Calculated properties

Within transition-state theory on HSE06-D3(BJ)//r2SCAN+rVV10, the reaction [C5H7O2]* + HfCp(NMe2)3 → NMe2* + [C5H7O2]Hf(C5H5)(NMe2)2* (HfCp(NMe2)3 = (cyclopentadienyl)tris(dimethylamido)hafnium) at a full inhibitor layer of acetylacetone (enol) (bound by Hacac + OH* → C5H7O2* + H2O; 3.3 per nm²) on amorphous HfO2 with 6.7 OH per nm² (1.19 nm² cell, gas at 10 Pa) (remark: not checked against measurements; a higher saddle may lie on the way; from a constrained structure, not a true saddle; one patch of a glass that a learned potential made; the product can fall back, so it assumes a further step that takes 1 s; with estimated vibrations) is found to have a log10 of net reaction events per site per second at 150 °C, disregarding competing reactions of -26.8, a log10 of net reaction events per site per second at 250 °C, disregarding competing reactions of -24.9 and a log10 of net reaction events per site per second at 350 °C, disregarding competing reactions of -24.1.
the gas-phase reaction FeCp2 + NH3 → FeCp(NH2) + CpH was studied in PBE0-D3(BJ) (remark: not checked against measurements; the products need a change of spin; the barrier from the reactants' complex may be much higher), where its enthalpy of activation, ΔH‡, at T = 298 K for a single step, with separated reactants as the zero of enthalpy equals 210.6 kJ mol⁻¹ and its entropy of activation at 298 K and 1 bar (elementary step, from separated reactants) equals -114 J/(mol K).
A Ga atom (bonded to 5 O; 3.35 Å from the defect) at an O vacancy (charge 0; the missing O was bonded to 1 In and 2 Ga; nearest metals Ga at 1.2 Å, In at 1.9 Å, Ga at 2.1 Å, Ga at 3.3 Å and Zn at 3.4 Å) in amorphous oxide with a metal composition of In:Ga:Zn = 2:1:2 was studied in r2SCAN meta-GGA (remark: such values missed their lab check; a learned potential made the glass; it may ionize in a larger cell; the sign means little, as η is near 1), where its ⁷¹Ga C_Q equals -14.8 MHz and its electric field gradient asymmetry parameter equals 0.96.
Within HSE06 on r2SCAN geometries, an O atom (bonded to 3 Ga; to 3 Ga and 1 Zn without the defect; 1.67 Å from the defect) at interstitial H (charge -1; as a hydroxyl; nearest metals In at 2.6 Å, In at 2.6 Å, Ga at 2.7 Å, Ga at 2.8 Å and In at 2.8 Å) in a-InGaZnO4 (low density, 5.24 g/cc) (remark: such values missed their lab check; a learned potential made the glass; metals trap two of the electrons, and in HSE06 such forms are almost never as stable as charge +1) is found to have an oxygen-17 quadrupolar coupling C_Q of -3.16 MHz.